DFT results

Q: What does GGA-PBEsol give for ordered Cd₀.₅Zn₀.₅Si₀.₅Ge₀.₅As₂ in I-4?
A: The formation energy is -0.10 eV/atom.

Task: estimate the WC result for SrMgZn2F8 in Cmmm (remark: doubtful: it includes the strain energy of another functional's geometry).
Answer: formation energy -3.03 eV/atom